Calculated properties

The (110) surface of tetragonal Pb3S2Se [I4/mmm] (6.0 Å thick film) was studied in DFT-PBEsol, where its mean distance to the nearest neighbour equals 2.695 Å, its distance between the film's outermost nuclei equals 2.801 Å and its shortest distance between two atoms equals 2.651 Å.
The (110) surface of tetragonal Ti3Pd5 [P4/mmm] (9.3 Å thick film) was studied in DFT-PBE, where its mean distance to the nearest neighbour equals 2.613 Å, its distance between the film's outermost nuclei equals 6.930 Å and its shortest distance between two atoms equals 2.579 Å.
The (100) surface of tetragonal RhCuAl4 [I422] (6.0 Å thick film) was studied in DFT-PBEsol, where its mean distance to the nearest neighbour equals 2.463 Å, its distance between the film's outermost nuclei equals 4.804 Å and its shortest distance between two atoms equals 2.440 Å.
The (001) surface of alpha-PbO2-type GeO2 [Pbcn] (4.8 Å film) was studied in DFT-PBEsol, where its mean distance to the nearest neighbour equals 1.749 Å, its distance between the film's outermost nuclei equals 4.185 Å and its shortest distance between two atoms equals 1.741 Å.
The (11-20) surface of trigonal InGaAsSb [P3m1] (8.6 Å thick film) was studied in DFT-PBEsol, where its mean distance to the nearest neighbour equals 2.557 Å, its distance between the film's outermost nuclei equals 7.608 Å and its shortest distance between two atoms equals 2.441 Å.
Within DFT-PBEsol, the (100) surface of Ta2NbC3 [C2/m] (13.3 Å film) is found to have a mean distance to the nearest neighbour of 2.166 Å, a distance between the film's outermost nuclei of 11.21 Å and a shortest distance between two atoms of 2.060 Å.
The (100) surface of tetragonal Ca4AsSbO [I4mm] (11.4 Å thick film) was studied in DFT-PBEsol, where its mean distance to the nearest neighbour equals 2.556 Å, its distance between the film's outermost nuclei equals 9.580 Å and its shortest distance between two atoms equals 2.269 Å.
The (100) surface of GdRuPdSi2 [I-4m2] (6.1 Å film) was studied in DFT-PBE, where its mean distance to the nearest neighbour equals 2.522 Å, its distance between the film's outermost nuclei equals 4.427 Å and its shortest distance between two atoms equals 2.361 Å.
t-HfO2 was studied in DFT-PBEsol (remark: doubtful), where its mean distance to the nearest neighbour equals 2.076 Å and its shortest distance between two atoms equals 2.076 Å.
The (110) surface of orthorhombic FeCoNi2B2 [Fmm2] (5.4 Å thick film) was studied in DFT-PBE, where its mean distance to the nearest neighbour equals 2.032 Å, its distance between the film's outermost nuclei equals 4.591 Å and its shortest distance between two atoms equals 1.951 Å.
Within DFT-PBE, the (010) surface of monoclinic CuInSSe [Cc] (12.2 Å thick film) is found to have a mean distance to the nearest neighbour of 2.373 Å, a distance between the film's outermost nuclei of 10.45 Å and a shortest distance between two atoms of 2.217 Å.
Within DFT (r2SCAN), the (001) surface of rutile SnO2 (6.4 Å thick film) is found to have a mean distance to the nearest neighbour of 1.984 Å, a distance between the film's outermost nuclei of 5.076 Å and a shortest distance between two atoms of 1.963 Å.
The (100) surface of tetragonal CaLaAlO4 [I4mm] (7.4 Å thick film) was studied in DFT (r2SCAN), where its mean distance to the nearest neighbour equals 2.012 Å, its distance between the film's outermost nuclei equals 6.015 Å and its shortest distance between two atoms equals 1.780 Å.
Within DFT-PBE, the (110) surface of Mg3ZnO4 [P4/mmm] (6.4 Å film) is found to have a mean distance to the nearest neighbour of 2.115 Å, a distance between the film's outermost nuclei of 4.436 Å and a shortest distance between two atoms of 2.090 Å.
The (110) surface of tetragonal CoNiSi2 [P4/mmm] (9.8 Å thick film) was studied in DFT-PBEsol, where its mean distance to the nearest neighbour equals 2.338 Å, its distance between the film's outermost nuclei equals 7.988 Å and its shortest distance between two atoms equals 2.253 Å.
The (010) surface of orthorhombic Ta2O5 [Cmmm] (19.7 Å thick film) was studied in DFT (r2SCAN), where its mean distance to the nearest neighbour equals 1.933 Å, its distance between the film's outermost nuclei equals 17.57 Å and its shortest distance between two atoms equals 1.882 Å.
The (0001) surface of ilmenite-type ZnSnO3 (9.5 Å thick film) was studied in DFT-PBE, where its mean distance to the nearest neighbour equals 1.998 Å, its distance between the film's outermost nuclei equals 7.423 Å and its shortest distance between two atoms equals 1.910 Å.
Within DFT-PBE, the (10-10) surface of rhombohedral In [R-3m] (9.3 Å thick film) is found to have a mean distance to the nearest neighbour of 3.104 Å, a distance between the film's outermost nuclei of 7.967 Å and a shortest distance between two atoms of 3.045 Å.
Within DFT (r2SCAN), the (010) surface of orthorhombic MgCdZn2O4 [Amm2] (11.8 Å thick film) is found to have a mean distance to the nearest neighbour of 1.946 Å, a distance between the film's outermost nuclei of 10.66 Å and a shortest distance between two atoms of 1.885 Å.
The (110) surface of beta′-AgCd (4.7 Å thick film) was studied in DFT (r2SCAN), where its mean distance to the nearest neighbour equals 2.901 Å, its distance between the film's outermost nuclei equals 2.514 Å and its shortest distance between two atoms equals 2.901 Å.
Within DFT-PBE, the (100) surface of orthorhombic ordered Hf0.5Zr0.5Si2 [Pmma] (3.7 Å thick film) is found to have a mean distance to the nearest neighbour of 2.497 Å, a distance between the film's outermost nuclei of 2.226 Å and a shortest distance between two atoms of 2.360 Å.
Within DFT (r2SCAN), the (100) surface of Ga4AlP5 [Imm2] (3.9 Å film) is found to have a mean distance to the nearest neighbour of 2.278 Å, a distance between the film's outermost nuclei of 2.296 Å and a shortest distance between two atoms of 2.275 Å.
The (11-20) surface of rhombohedral ordered InP0.5As0.5 [R3m] (4.3 Å thick film) was studied in DFT-PBE, where its mean distance to the nearest neighbour equals 2.549 Å, its distance between the film's outermost nuclei equals 2.830 Å and its shortest distance between two atoms equals 2.514 Å.
Within DFT (LDA), the (100) surface of tetragonal Bi2O2Te [I4/mmm] (5.9 Å thick film) is found to have a mean distance to the nearest neighbour of 2.423 Å, a distance between the film's outermost nuclei of 3.997 Å and a shortest distance between two atoms of 2.113 Å.